First-principles data

crystal	symmetry	functional	average electron effective mass [m_0]
CaTiPbO5	P-1	DFT (PBEsol)	0.43